DFT results

formula, system, functional, remark, result
bare noncrystalline HfO2, "reaction RuCp2 → Ru(C5H5)* + C5H5* (RuCp2 = bis(cyclopentadienyl)ruthenium), 1.19 nm² of surface per supercell", rev-vdW-DF2//r²SCAN+rVV10, "r2SCAN+rVV10 missed its lab check on barriers; an approximate top, which may be no true saddle; one patch of a glass that a learned potential made", activation energy Ea referenced to the adsorbed state 1.87 eV; ETS relative to the separated reactants 0.91 eV
"bare CoSi2(111), ending in a Si-Co-Si trilayer", "reaction Mo(CO)6 → Mo(CO)5* + CO*, 1.10 nm² cell", rev-vdW-DF2//r²SCAN+rVV10, "r2SCAN+rVV10 missed its lab check on barriers; a higher saddle may lie on the way; a lower, reacted state exists; includes a rearrangement of the surface; other bonds change too; the adsorbed molecule has a nearly broken bond", activation energy Ea referenced to the adsorbed state 0.15 eV
"O-MoO2Br*-bearing amorphous WO3 surface (4.1 OH per nm², representing native WOx) formed by O-H* + MoO2Br2 → O-MoO2Br* + HBr", "reaction MoO2Br* + H2 → MoHOBr(OH)*, 1.46 nm² of surface per supercell", optB88-vdW//r²SCAN+rVV10, not checked against measurements; one patch of a glass that a learned potential made, activation energy Ea referenced to the adsorbed state 1.56 eV; ETS relative to the separated reactants 1.41 eV; reaction energy from the separated reactants to the adsorbed products 0.32 eV
"amorphous TiO2 with 4.1 OH per nm², carrying the product of O-H* + Mo(PhEt)2 → O-Mo(PhEt)(PhEt·H)*", "reaction Mo(PhEt)(PhEt·H)* + H2 → MoH(PhEt)(PhEt·H)* + H* (with that H on an atom that held the fragment), 1.46 nm² cell", HSE06-D3(BJ)//r²SCAN+rVV10, not checked against measurements; a lower path may exist; one patch of a glass that a learned potential made; the precursor's own reaction is doubtful, activation energy Ea referenced to the adsorbed state 1.29 eV; ETS relative to the separated reactants 1.17 eV
w-CoO(0001) with a bridging OH density of 5.7 × 10¹⁴ cm⁻² (Co native oxide model), "reaction C3H9Si* + H2O → C3H10OSi + H* at a full inhibitor layer of (dimethylamino)trimethylsilane (bound by SiMe3(NMe2) + H* → SiC3H9* + C2H7N; 2.8 per nm²), 1.40 nm² of surface per supercell", HSE06-D3(BJ)//r²SCAN+rVV10, r2SCAN+rVV10 missed its lab check on layers' densities and losses; a higher saddle may lie on the way; a lower path may exist; includes a rearrangement of the surface; the saddle covers only part of the step, activation energy Ea referenced to the adsorbed state 1.40 eV
bare Mo(110) slab, "reaction Ru(cymene)(chd) → C16H21Ru* + H* (by C-H scission; Ru(cymene)(chd) = (1,3-cyclohexadiene)(p-cymene)ruthenium), 1.12 nm² of surface per supercell", optB88-vdW//r²SCAN+rVV10, r2SCAN+rVV10 missed its lab check on barriers; crowded by its periodic images; the adsorbed molecule has a nearly broken bond, activation energy Ea referenced to the adsorbed state 1.92 eV
"m-ZrO2(-111), hydroxylated with 4.5 μ2-OH per nm², bearing the product of O-H* + MoOCl4 → O-MoOCl3* + HCl", "reaction MoOCl3* + H2 → MoHCl3(OH)*, 1.33 nm² of surface per supercell", ωB97M-V//r²SCAN+rVV10, not checked against measurements, activation energy Ea referenced to the adsorbed state 2.16 eV; ETS relative to the separated reactants 1.96 eV; reaction energy from the separated reactants to the adsorbed products 0.34 eV
amorphous RuO2 film on Ru(0001) bearing 3.8 OH/nm² (model of the native oxide on Ru), "reaction Ru(acac)3 → C15H20O6Ru* + H* (by C-H scission; Ru(acac)3 = tris(acetylacetonato)ruthenium), 1.57 nm² of surface per supercell", r²SCAN+rVV10, this method missed its lab check on barriers; one patch of a glass that a learned potential made, activation energy Ea referenced to the adsorbed state 1.33 eV; ETS relative to the separated reactants -0.53 eV
bare Co(0001) slab, "reaction Ru(chd)(CO)3 → C9H7O3Ru* + H* (by C-H scission; Ru(chd)(CO)3 = tricarbonyl(1,3-cyclohexadiene)ruthenium), 0.84 nm² of surface per supercell", optB88-vdW//r²SCAN+rVV10, r2SCAN+rVV10 missed its lab check on barriers; a higher saddle may lie on the way; a lower path may exist, activation energy Ea referenced to the adsorbed state 0.57 eV; ETS relative to the separated reactants -1.85 eV
bare W(110) slab, "reaction Hf(MeCp)2Me2 → C14H19Hf* + H* (by C-H scission; Hf(MeCp)2Me2 = dimethylbis(methylcyclopentadienyl)hafnium) at a full inhibitor layer of acetic acid (bound by AcOH → C2H3O2* + ½ H2; 7.4 per nm²), 1.48 nm² of surface per supercell", optB88-vdW//r²SCAN+rVV10, "not checked against measurements; from a constrained structure, not a true saddle; its electronic state is in doubt; the inhibitors move aside, over an unknown barrier", activation energy Ea referenced to the adsorbed state 5.10 eV
clean TiN(100), "reaction [C2H5O]* + Mo(cht)(CO)3 → [C2H5O]Mo(cht)(CO)2* + CO (Mo(cht)(CO)3 = tricarbonyl(cycloheptatriene)molybdenum) at a full inhibitor layer of ethanol (bound by EtOH → C2H5O* + ½ H2; 6.7 per nm²), 1.78 nm² of surface per supercell", rev-vdW-DF2//r²SCAN+rVV10, "not checked against measurements; from a constrained structure, not a true saddle; its electronic state is in doubt", activation energy Ea referenced to the adsorbed state 5.04 eV
"AlN(0001), with NH2 on three in four of the top Al atoms and NH3 on the rest, carrying the product of N-H* + RuCp2 → N-Ru(C5H5)* + CpH", "reaction Ru(C5H5)* + H2 → RuH* + CpH, 1.00 nm² of surface per supercell", optB88-vdW//r²SCAN+rVV10, "not checked against measurements; a structure isn't fully relaxed; an approximate top, which may be no true saddle; the polar slab has an unscreened field; the reference surface relaxed to a lower form; the saddle covers only part of the step", activation energy Ea referenced to the adsorbed state 1.67 eV; ETS relative to the separated reactants 1.57 eV
"H-capped germanium (100)-(2×1) surface, one H on each atom of the dimers", "reaction aniline → NHPh* + H* (by N-H scission), 1.28 nm² of surface per supercell", r²SCAN+rVV10, this method missed its lab check on barriers, activation energy Ea referenced to the adsorbed state 1.09 eV; ETS relative to the separated reactants 0.70 eV
amorphous SiO2 surface with an OH density of 4.1 nm⁻², "reaction C10H23Si* + H2O → C10H24OSi + H* at a full inhibitor layer of (dimethylamino)dimethyl(octyl)silane (bound by SiMe2(nOct)(NMe2) + H* → SiC10H23* + C2H7N; 2.8 per nm²), 1.45 nm² of surface per supercell", optB88-vdW//r²SCAN+rVV10, r2SCAN+rVV10 missed its lab check on layers' densities and losses; one patch of a glass that a learned potential made; the reference surface relaxed to a lower form; the slab has a lower form, "activation energy Ea referenced to the adsorbed state 1.13 eV; ETS relative to the separated reactants 0.72 eV; reaction energy from the separated reactants to the adsorbed products -0.27 eV; reaction energy including product desorption, relative to the separated reactants 1.53 eV; energy required to desorb the gaseous product 1.80 eV"
"Si0.5Ge0.5(100):OH,H with OH on Si and H on Ge in each dimer, alternating sides along the row", "reaction Ge-H* + MoO2Cl2 → Ge-(MoO2Cl2·H)*, 1.22 nm² of surface per supercell", r²SCAN+rVV10, "this method missed its lab check on barriers; a lower, reacted state exists; one random arrangement of the alloy", activation energy Ea referenced to the adsorbed state 0.76 eV
"bare NiSi(010), in the setting Pnma, whose b is the shortest axis", "reaction [C4H9S]* + Hf(NMe2)4 → NMe2* + [C4H9S]Hf(NMe2)3 (Hf(NMe2)4 = tetrakis(dimethylamido)hafnium) at a full inhibitor layer of butanethiol (bound by BuSH → C4H9S* + H*; 4.4 per nm²), less one molecule per cell,, 1.13 nm² cell", rev-vdW-DF2//r²SCAN+rVV10, "not checked against measurements; crowded by its periodic images; from a constrained structure, not a true saddle; the reference layer relaxed to a lower form; the slab has a lower form", activation energy Ea referenced to the adsorbed state 2.26 eV
clean NiAl(110), "reaction Ru(EtCp)2 → C14H17Ru* + H* (by C-H scission; Ru(EtCp)2 = bis(ethylcyclopentadienyl)ruthenium) at a full inhibitor layer of butanethiol (bound by BuSH → C4H9S* + ½ H2; 6.5 per nm²), 0.92 nm² of surface per supercell", rev-vdW-DF2//r²SCAN+rVV10, "not checked against measurements; a surface atom is drawn up, over an unknown barrier; an inhibitor lifts off the surface, over an unknown barrier; crowded by its periodic images; from a constrained structure, not a true saddle; includes a rearrangement of the surface; its electronic state is in doubt", activation energy Ea referenced to the adsorbed state 3.39 eV
"amorphous Si2N2O with surface coverages of 1.7 nm⁻² for NH2, 3.4 nm⁻² for OH and 3.4 nm⁻² for NH", "reaction O-H* + Ru(dmbd)(CO)3 → O-Ru(CO)3(dmbd·H)* (Ru(dmbd)(CO)3 = tricarbonyl(2,3-dimethylbutadiene)ruthenium), 1.18 nm² of surface per supercell", rev-vdW-DF2//r²SCAN+rVV10, r2SCAN+rVV10 missed its lab check on barriers; its edge-sharing tetrahedra may be unusually reactive; one patch of a glass that a learned potential made; the slab has a lower form, activation energy Ea referenced to the adsorbed state 2.11 eV; ETS relative to the separated reactants 1.41 eV
Cu2O(100) with 5.6 bridging OH per nm² (a model of copper's native oxide), "reaction O-H* + hexyne → O-(hexyne·H)* (with one of the surface's O pulled off it and onto the C; hexyne = 3-hexyne), 1.43 nm² cell", optB88-vdW//r²SCAN+rVV10, r2SCAN+rVV10 missed its lab check on barriers; a lower path may exist, activation energy Ea referenced to the adsorbed state 1.41 eV; ETS relative to the separated reactants 0.60 eV
bare W-terminated WC(0001), "reaction MoO2Cl2 → MoOCl* + O* + Cl* (in which further bonds part too), 0.88 nm² of surface per supercell", r²SCAN+rVV10, "this method missed its lab check on barriers; a bond of the adsorbed molecule is much longer than in the gas; a lower path may exist; a lower, reacted state exists; a structure isn't fully relaxed; other bonds change too", activation energy Ea referenced to the adsorbed state 1.24 eV
a-Si3N4 surface bearing 4.3 NH2 groups and 4.3 NH groups per nm², "reaction C4H11O3Si* + H2O → Si(nBu)(OH)3 + OH* at a full inhibitor layer of butyltrihydroxysilane (bound by Si(nBu)(OH)3 + NH2* → SiC4H11O3* + NH3; 3.4 per nm²), 1.16 nm² of surface per supercell", rev-vdW-DF2//r²SCAN+rVV10, r2SCAN+rVV10 missed its lab check on layers' densities and losses; its edge-sharing tetrahedra may be unusually reactive; one patch of a glass that a learned potential made; the slab has a lower form, "activation energy Ea referenced to the adsorbed state 1.68 eV; ETS relative to the separated reactants 1.20 eV; reaction energy from the separated reactants to the adsorbed products 0.17 eV; reaction energy including product desorption, relative to the separated reactants 1.24 eV; energy required to desorb the gaseous product 1.07 eV"
"native oxide of molybdenum, modeled as amorphous MoO3 with 4.1 OH per nm²", "reaction O-H* + Ru(PhEt)(Et-chd) → O-Ru(Et-chd)(PhEt·H)* (Ru(PhEt)(Et-chd) = (1-ethyl-1,4-cyclohexadiene)(ethylbenzene)ruthenium), 1.46 nm² of surface per supercell", r²SCAN+rVV10, this method missed its lab check on barriers; a higher saddle may lie on the way; a lower path may exist; one patch of a glass that a learned potential made, activation energy Ea referenced to the adsorbed state 1.58 eV; ETS relative to the separated reactants -0.76 eV
bare Pt(111) slab, "reaction C2H5O* + H2O → EtOH + OH* at a full inhibitor layer of ethanol (bound by EtOH → C2H5O* + ½ H2; 4.2 per nm²), 1.67 nm² of surface per supercell", RPBE//r²SCAN+rVV10, r2SCAN+rVV10 missed its lab check on layers' densities and losses; other bonds change too, "activation energy Ea referenced to the adsorbed state 1.43 eV; ETS relative to the separated reactants 1.32 eV; reaction energy from the separated reactants to the adsorbed products 0.33 eV; reaction energy including product desorption, relative to the separated reactants -0.03 eV; energy required to desorb the gaseous product -0.36 eV"
"hydroxylated rutile SnO2(110), with 4.7 terminal OH and 4.7 bridging OH per nm²", "reaction O-H* + Ru(dmbd)(CO)3 → O-Ru(CO)3(dmbd·H)* (Ru(dmbd)(CO)3 = tricarbonyl(2,3-dimethylbutadiene)ruthenium), 1.29 nm² cell", optB88-vdW//r²SCAN+rVV10, r2SCAN+rVV10 missed its lab check on barriers; other bonds change too; sensitive to the slab's thickness; the saddle may be that of another motion, activation energy Ea referenced to the adsorbed state 1.10 eV; ETS relative to the separated reactants 0.32 eV
amorphous Al2O3 with 7.2 OH per nm², "reaction C4H7O2* + H2 → nPrCOOH + H* at a full inhibitor layer of butanoic acid (bound by nPrCOOH + OH* → C4H7O2* + H2O; 4.5 per nm²), 1.11 nm² cell", rev-vdW-DF2//r²SCAN+rVV10, r2SCAN+rVV10 missed its lab check on layers' densities and losses; a higher saddle may lie on the way; one patch of a glass that a learned potential made; the reference surface relaxed to a lower form; the slab has a lower form, activation energy Ea referenced to the adsorbed state 1.91 eV; ETS relative to the separated reactants 1.83 eV
"Si(100)-(2×1), with one NH2 and one H on each dimer, and every NH2 on the same side of the row", "reaction Si-H* + MoO2Cl2 → Si-(MoO2Cl2·H)*, 1.18 nm² cell", rev-vdW-DF2//r²SCAN+rVV10, "r2SCAN+rVV10 missed its lab check on barriers; an approximate top, which may be no true saddle", activation energy Ea referenced to the adsorbed state 0.91 eV; ETS relative to the separated reactants -0.17 eV
bare C54-TiSi2(001), "reaction C2H3O2* + H2 → AcOH + H* at a full inhibitor layer of acetic acid (bound by AcOH → C2H3O2* + H*; 3.2 per nm²), 1.57 nm² cell", optB88-vdW//r²SCAN+rVV10, r2SCAN+rVV10 missed its lab check on layers' densities and losses; other bonds change too; the saddle covers only part of the step; the slab has a lower form, activation energy Ea referenced to the adsorbed state 0.96 eV; ETS relative to the separated reactants 0.83 eV; highest barrier measured from an on-path minimum 0.89 eV
amorphous Ta2O5 at a coverage of 4.7 OH/nm² after conversion of one O-H* site to O-Mo(NᵗBu)₂(NMe₂)* by Mo(NᵗBu)₂(NMe₂)₂ with release of HNMe₂, "reaction Mo(NtBu)2(NMe2)* + H2 → MoH(NtBu)2* + HNMe2, 1.27 nm² of surface per supercell", rev-vdW-DF2//r²SCAN+rVV10, not checked against measurements; one patch of a glass that a learned potential made; the reference surface relaxed to a lower form; the slab has a lower form, "activation energy Ea referenced to the adsorbed state 1.13 eV; ETS relative to the separated reactants 1.07 eV; reaction energy from the separated reactants to the adsorbed products -0.32 eV; reaction energy including product desorption, relative to the separated reactants 0.85 eV; energy required to desorb the gaseous product 1.18 eV"
bare Cu(111) slab, "reaction HfCp2Me2 → Hf(C5H5)2Me* + Me* (HfCp2Me2 = bis(cyclopentadienyl)dimethylhafnium), 0.88 nm² of surface per supercell", optB88-vdW//r²SCAN+rVV10, "r2SCAN+rVV10 missed its lab check on barriers; an approximate top, which may be no true saddle; an unconfirmed saddle", activation energy Ea referenced to the adsorbed state 0.78 eV; ETS relative to the separated reactants -0.09 eV
bare W2N(001) with the tetragonal β-Mo2N structure, "reaction Hf(NMe2)4 → C8H23HfN4* + H* (by C-H scission, on the surface's metal atoms; Hf(NMe2)4 = tetrakis(dimethylamido)hafnium), 1.46 nm² of surface per supercell", rev-vdW-DF2//r²SCAN+rVV10, r2SCAN+rVV10 missed its lab check on barriers; its electronic state is in doubt; the slab has a lower form, activation energy Ea referenced to the adsorbed state 0.49 eV; ETS relative to the separated reactants -3.60 eV